a bilayer of α-In2Se3 (fourfold side down) on α-In2Se3 (fourfold side up) in AcBbA BcCaB stacking, under a vertical pressure of 2 GPa, sites lettered from the bottom, anions in capitals by rev-vdW-DF2 (remark: not checked against measurements; a layer's own planes slip at some shifts, so it may keep its form only by symmetry) -> electrostatic potential step (vacuum above minus below) -16.3 mV, interlayer shear mode of rigid layers 17.7 cm-1, interlayer breathing mode of rigid layers 31.1 cm-1, mean electrostatic potential at the upper layer's atoms minus the lower's -16.1 mV
parallel bilayer of SnS2 on GaSe midway between AbbA BcA and AbbA CaB stacking, stacking written from the bottom layer up, anion sites capitalized, lattice mismatch fully accommodated by strain by optB86b-vdW (remark: not checked against measurements) -> electrostatic potential step (vacuum above minus below) -100.6 mV
an 8-layer stack of WS2 in AbA BcB CaC AbA BcB CaC AbA BcB stacking, sites lettered from the bottom, anions in capitals by HSE06-D3(BJ) on r2SCAN+rVV10 geometries (remark: not checked against measurements) -> electrostatic potential step (vacuum above minus below) -344.2 mV, out-of-plane 2D polarization (positive upward) -3.048 pC/m
0°-aligned CdBr2-on-InSe heterobilayer with AbbA-BcA stacking order, stacking written from the bottom layer up, anion sites capitalized, lattice mismatch fully accommodated by strain by rev-vdW-DF2 (remark: not checked against measurements) -> electrostatic potential step (vacuum above minus below) 58.9 mV, interlayer shear mode of rigid layers 12.6 cm-1, interlayer breathing mode of rigid layers 24.6 cm-1
antiparallel-stacked HfS2 bilayer in the AbC AcB configuration, layers pressed together at 1 GPa, registry given from bottom to top, anions as capital letters by HSE06-D3(BJ) on r2SCAN+rVV10 geometries (remark: not checked against measurements) -> electrostatic potential step (vacuum above minus below) 26.3 mV
two-layer H-MoTe2 slab with parallel orientation and AbA-BcB stacking order, layers pressed together at 1 GPa, registry given from bottom to top, anions as capital letters by rev-vdW-DF2 (remark: not checked against measurements) -> electrostatic potential step (vacuum above minus below) -72.7 mV, interlayer shear mode of rigid layers 19.2 cm-1, interlayer breathing mode of rigid layers 29.7 cm-1, splitting of the top two valence bands at K 87 meV, mean electrostatic potential at the upper layer's atoms minus the lower's -68.4 mV
a bilayer of MoSSe (Se-Mo-S from the bottom) on MoSe2 in AbA CaC stacking, sites lettered from the bottom, anions in capitals, strained to a common lattice by rev-vdW-DF2 (remark: not checked against measurements) -> electrostatic potential step (vacuum above minus below) -692.2 mV, interlayer shear mode of rigid layers 18.5 cm-1, interlayer breathing mode of rigid layers 30.8 cm-1
bilayer of WSSe (S-W-Se from the bottom) on MoSSe (S-Mo-Se from the bottom) midway between AbA BaB and AbA CbC stacking, stacking written from the bottom layer up, anion sites capitalized, lattice mismatch fully accommodated by strain by optB86b-vdW (remark: not checked against measurements) -> electrostatic potential step (vacuum above minus below) 1420.9 mV
AbbA BaC structure of the antiparallel (AP) bilayer with ZrS2 above GaSe, stacking written from the bottom layer up, anion sites capitalized, lattice mismatch fully accommodated by strain by HSE06-D3(BJ) on r2SCAN+rVV10 geometries (remark: not checked against measurements) -> electrostatic potential step (vacuum above minus below) -18.8 mV
a 3-layer stack of InSe in AbbA BccB CbbC stacking, sites lettered from the bottom, anions in capitals by HSE06-D3(BJ) on r2SCAN+rVV10 geometries (remark: not checked against measurements) -> electrostatic potential step (vacuum above minus below) 0.0 mV, out-of-plane 2D polarization (positive upward) 0.000 pC/m
bilayer of α-In2Se3-type Ga2Se3 (fourfold side down) in AbBcA AcCbA stacking, sites labeled bottom to top, uppercase for anions and lowercase for cations by rev-vdW-DF2 (remark: not checked against measurements; rough, as the gap is nearly or fully closed) -> electrostatic potential step (vacuum above minus below) -1945.1 mV
a 4-layer stack of MoSi2N4 in AbBcBbA BcCaCcB CaAbAaC AbBcBbA stacking, sites lettered from the bottom, anions in capitals by HSE06-D3(BJ) on r2SCAN+rVV10 geometries (remark: not checked against measurements) -> electrostatic potential step (vacuum above minus below) 382.1 mV, out-of-plane 2D polarization (positive upward) 3.383 pC/m
4-layer stack of GaSe in AbbA BccB AbbA BccB stacking, sites labeled bottom to top, uppercase for anions and lowercase for cations by HSE06-D3(BJ) on r2SCAN+rVV10 geometries (remark: not checked against measurements) -> electrostatic potential step (vacuum above minus below) -14.8 mV, out-of-plane 2D polarization (positive upward) -0.131 pC/m
WSSe/WSe2 heterobilayer with AbA CbC stacking (top layer S-W-Se from the bottom up), stacking written from the bottom layer up, anion sites capitalized, lattice mismatch fully accommodated by strain by HSE06-D3(BJ) on r2SCAN+rVV10 geometries (remark: not checked against measurements) -> electrostatic potential step (vacuum above minus below) 687.0 mV
parallel bilayer of SnS2 on ZrS2 in AbC CaB stacking, stacking written from the bottom layer up, anion sites capitalized, lattice mismatch fully accommodated by strain by HSE06-D3(BJ) on r2SCAN+rVV10 geometries (remark: not checked against measurements) -> electrostatic potential step (vacuum above minus below) 74.9 mV
bilayer of H-WSTe (Te-W-S from the bottom) on MoSe2 midway between AbA BcB and AbA CaC stacking, stacking written from the bottom layer up, anion sites capitalized, lattice mismatch fully accommodated by strain by HSE06-D3(BJ) on r2SCAN+rVV10 geometries (remark: not checked against measurements) -> electrostatic potential step (vacuum above minus below) -1407.2 mV